formula  space group  system  functional  result
Zn3Cr3O8  R-3m  -  PBEsol  volume per atom 10.3 Å³ per atom
LuMg2La  Fm-3m  -  PBEsol  calculated E_g 0.00 eV
Cd2Ag4Si2SeSTe6  P1  -  r²SCAN  heat of formation -0.28 eV/atom
Cd6S5Se  R3m  at 2 GPa  r²SCAN  m_h* (harmonic average over directions) 0.433 m_0
AuZnGa2  Cmcm  on the lattice of CuZnGa2  HISS  DOS within ~0.2 eV of E_F 0.228 states/eV per atom
Pb3Ru4Mn  I4/mmm  -  r²SCAN  net spin moment 0.00 μB per atom
SnPbMgTe3  P3m1  -  r²SCAN  Debye temperature (elastic) 203.2 K
C7H8S  P21  -  LDA  electron effective mass 1.59 m_0